Calculated properties

[PET-OMAD-S (machine-learned potential)] SrAsP2 [P-1, no. 2]: formation enthalpy = -0.64 eV/atom
[PET-OMat-S (machine-learned potential)] FeTi2Si2 [C2/m, no. 12], (001) plane strained biaxially by -1%: strain energy per atom = 2.797 meV per atom, mean biaxial stress (tension positive) = -3.183 GPa
[r²SCAN] Pt5NiGe3 [Amm2], at 6 GPa: D(E) averaged from about 0.2 eV below to about 0.2 eV above EF = 0.251 states/eV per atom
[r²SCAN+rVV10] tetragonal TiRh, ε_biax = +2% in the (001) plane, all other strains zero: D(E) averaged from about 0.2 eV below to about 0.2 eV above EF = 1.228 states/eV per atom, mean carrier speed at the Fermi energy = 3.506 10⁵ m/s, strain energy per atom = 15.00 meV per atom, mean biaxial stress (tension positive) = 8.009 GPa
[r²SCAN] GeSiC [Ima2, no. 46], at a pressure of 4.5 GPa: unit cell dimension a = 2.563 angstrom, unit cell dimension b = 5.209 angstrom, c-axis length = 11.79 angstrom, density = 4.755 g/cc, mean NN distance = 1.850 angstrom, shortest center-to-vertex distance in the Ge coordination polyhedron = 2.120 angstrom
[HLE17] ScFe2CoC [P4/mmm, no. 123]: magnetic moment per atom = 0.99 μ_B/atom
[HSE06] KMg4PAs2 [P4/mmm, no. 123], at a pressure of 2 GPa: dilatation ΔV/V = -6.006 %
[r²SCAN] InGa3AsBi3 [Amm2, no. 38]: density = 6.851 g/cc, mean NN distance = 2.631 angstrom, unit cell dimension a = 4.449 angstrom, unit cell dimension b = 8.883 angstrom, c-axis length = 12.58 angstrom, mean bond length between the Bi site and its 4 nearest neighbours = 2.765 angstrom
[PET-OMAD-S (machine-learned potential)] AgCuZnSnTe4 [Aem2, no. 39]: compression modulus = 47 GPa
[LDA] FeCoAl2 [P4/mmm], P4/mmm order with 33% unlike pairs: calculated band gap Eg = 0.00 eV
[LC-ωPBE] HgZn2Cd2STe4 [P1, no. 1], P1-type order, 50% pairs of dissimilar atoms: calculated band gap Eg = 5.90 eV
[BEEF-vdW] Ti2Cu3Ni [Cmmm], on the lattice of Ti2Cu3Al: D(E) averaged from about 0.2 eV below to about 0.2 eV above EF = 0.947 states/eV per atom, degree of spin polarisation around EF = 19.82 %, largest local spin magnetic moment μ_spin = 0.667 μ_B